* La5MgIn3 in P6_3/mcm, hexagonal: DFT-r2SCAN formation energy per atom -0.47 eV atom⁻¹
* PaZrMoO6 in P-31c, trigonal: DFT-HSE06 calculated E_g (direct) 3.04 eV
* ZnCrO4 (zinc chromate) in C2/m, monoclinic: DFT-r2SCAN E above hull 20 meV/atom, cohesive energy of the solid 4.47 eV atom⁻¹, ρ_calc 4.10 g/cm^3
* TiVMnCo in P4mm, tetragonal: DFT-r2SCAN resistivity–mean free path product along the worst axis 13.2 ×10⁻¹⁶ Ω m², spin polarization of the current 36 %
* Al3CrO6 in R3: r2SCAN+U magnetic moment per atom 0.00 μB/atom
* LiAgSnCl4 in Imma, orthorhombic: r2SCAN+rVV10 shifted to the HSE06 gap n(0) 1.98, high-frequency dielectric constant 3.91, refractive index at a wavelength of 589 nm 2.04, Δn (long-wavelength limit) 0.011, refractive-index anisotropy at 589 nm 0.014, Abbe number 20
* Y3Mg3Zn8 in Immm: DFT-r2SCAN elastic tensor component C11 139 GPa, elastic tensor component C12 63.9 GPa, elastic tensor component C13 20.4 GPa, elastic tensor component C22 75.1 GPa, elastic tensor component C23 56.4 GPa, elastic tensor component C33 129 GPa
* MgIn2Al in P4mm, tetragonal: DFT-r2SCAN EFG V_zz (Mg) 0.13 ×10²¹ V/m², (V_xx − V_yy)/V_zz at the Mg site 0.00, size of the Mg NMR quadrupolar coupling C_Q 0.630 MHz, highest nuclear quadrupole resonance frequency of magnesium 0.189 MHz, EFG V_zz (Al) -0.39 ×10²¹ V/m², (V_xx − V_yy)/V_zz at the Al site 0.00
* VPd5 in Cmmm, orthorhombic: DFT-r2SCAN slope of ln(magnetic moment) vs. ln(volume) 1.56, modulus of hydrostatic compression 182 GPa
* Zr6ZnGa in P4/mmm, tetragonal: DFT-r2SCAN shear modulus G 52.1 GPa, Young's modulus 133 GPa, transverse contraction ratio 0.28, ρ_calc 6.91 g/cm^3, modulus of hydrostatic compression 100 GPa, A^U 0.46
* Y3Pd in Pnma, orthorhombic: DFT-r2SCAN Curie point 35 K, mean-field critical temperature 43 K, Curie–Weiss temperature 43 K, magnon bandwidth 139 meV
* Zr6Ti4Al3Sb3 in P-62m, 121Sb Mössbauer spectrum: DFT-r2SCAN chemical isomer shift of antimony with respect to InSb 2.30 mm/s, signed quadrupole coupling constant (QCC) of Sb -4.46 mm/s, EFG V_zz (Sb) 10.2 ×10²¹ V/m², (V_xx − V_yy)/V_zz at the Sb site 0.06